First-principles data

Y3Cu2Al [P4/mmm, No. 123], (110) facet, 7.3 Å slab; HSE06 (remark: doubtful: it includes the strain energy of another functional's geometry); surface energy 1.19 J/m2
Zr2Sn3S5Se5 [P3m1, No. 156], V_Se⁰ defect (site 1 of 5), 45-atom simulation cell, with respect to the elemental phases; LDA (remark: doubtful: it includes the strain energy of another functional's geometry); formation energy 1.33 eV
Cu3ZnAl2 [Imma, No. 74], (001) facet, 18.8 Å slab; r2SCAN; mean distance to the nearest neighbour 2.529 Å; distance between the film's outermost nuclei 16.91 Å; shortest distance between two atoms 2.507 Å
1T-chromium diselenide; HSE06; largest spin moment on one atom 3.028 μB
Sc6PtTe2 [P31m, No. 157], V_Sc⁰ defect (12-fold site), periodic cell with 27 atoms; HISS; density of states within about 0.4 eV of the Fermi level 0.613 states/eV per atom
Sc2MoGa5 [I4mm, No. 107], Mo_Ga⁰ defect (10-fold site), 32-atom simulation cell, with respect to the elemental phases; PET-OMat-S (machine-learned potential); formation energy 0.83 eV
Al4AsPSb2 [C2]; rSCAN; mean electron effective mass 0.32 m_e
FeCo6Ni2 [Immm, No. 71], (001) facet, 10.5 Å slab; SevenNet-l3i5 (machine-learned potential); surface energy 2.13 J/m2
Pd10InHgSe2 [I4/mmm, No. 139]; PET-MAD-S 1.6 (machine-learned potential); transverse speed of sound in a polycrystal 1.878 km/s; elastic Debye temperature 247.1 K
Pt5CdP [P4/mmm, No. 123], Al_Cd defect, 1-in-4 replacement; MGGAC; density of states within about 0.4 eV of the Fermi level 0.337 states/eV per atom
CsYSnCl6 [P312], (11-20) surface, 3.6 Å film; LDA; ionization energy 6.67 eV
Al2Ga3P2As3 [Cm]; r2SCAN0 (remark: doubtful: it includes the strain energy of another functional's geometry); energy of mixing from Al5P2As3 and Ga5P2As3 in the Imm2 structure 1.000 meV/atom